First-principles data

crystal	space group	case	method	result	experiment
ordered Hf0.5Zr1.5C	R-3m	rich: C	r2SCAN meta-GGA	surface energy γ of the lowest-energy face in its most stable termination at the carbon-rich limit 1.83 J/m²; work function of the most stable termination of the lowest-energy surface in the C-rich limit 3.57 eV	-
γ-GeTe	Pnma	-	HSE06 hybrid DFT	theoretical energy band gap 0.6 eV	GeTe (R3m): optical gap 0.5 eV